DFT results

[DFT (r2SCAN)] MgY₂Rh₂ (space group Immm), at a pressure of 1.5 GPa: atomic volume = 21 Å3/atom